Compound & System & Functional & Remark & Infrared intensity I$_{⊥}$ (per cell, field perpendicular to the surface plane) [km/mol] \\
\hline
SiO$_{2}$(101) (α-cristobalite, 4.9 single silanols/nm²) & band of the rock of CH2 bonded to C and N (mixed with the rock of CH3 bonded to C; the 2nd highest in wavenumber of 3 such; one mode per cell) at the reacting site after the step O-H* + Hf(NEt2)4 → O-Hf(NEt2)3* + HNEt2, 1.6 nm² cell & rev-vdW-DF2 & not checked against measurements; the product may have lower forms & 3.3 \\